Simulation summary

bare Ru(0001) surface, reaction GaMe3 → GaMe2* + Me* (dissociative adsorption), 1.01 nm² cell | r²SCAN+rVV10 (remark: not checked against measurements) | E_rxn at the most stable site found (product vs. separated reactants): -2.55 eV